According to rev-vdW-DF2, the transition state for diffusion of P into the Si-terminated C54-TiSi2(111) surface (axes a < b < c, 1.5 P atoms/nm², between its most stable site on the surface and that up to 2.15 Å deep) (remark: the clean surface is partly reconstructed; the saddle leads to a state with a displaced host atom) has a vibrational frequency of P in the fixed host (lower of two modes across the path) of 336 cm⁻¹ and a vibrational frequency of P in the fixed host (higher of two modes across the path) of 389 cm⁻¹.

At the rev-vdW-DF2 level, the P in-diffusion saddle point at the (110)-oriented W surface (θ = 1.8 P atoms nm⁻², between the preferred surface site and the preferred subsurface site 2.15–4.3 Å deep) (remark: the saddle leads to a state with a displaced host atom) shows a vibrational frequency of P in the fixed host (lower of two modes across the path) of 417 cm⁻¹ and a vibrational frequency of P in the fixed host (higher of two modes across the path) of 659 cm⁻¹.